crystal  case  theory  remark  transition level above valence band of bixbyite In2O3 (0/-2) [eV]  transition level below conduction band of bixbyite In2O3 (0/-2) [eV]  transition level above valence band of amorphous Al2O3 (0/-2) [eV]  transition level below conduction band of amorphous Al2O3 (0/-2) [eV]
interstitial O atom close to the interface of a-Al2O3 with bixbyite-type In2O3(001)  0.0 Å into the amorphous Al2O3 from interface 2, bonded to 2 Al + 1 O at charge +2, bonded to 4 In at charge -2  DFT-HSE06  one site in one model; one charge is only metastable; the defect moves or rebonds away from this site; this method missed its lab check  2.64  -0.04  2.18  3.26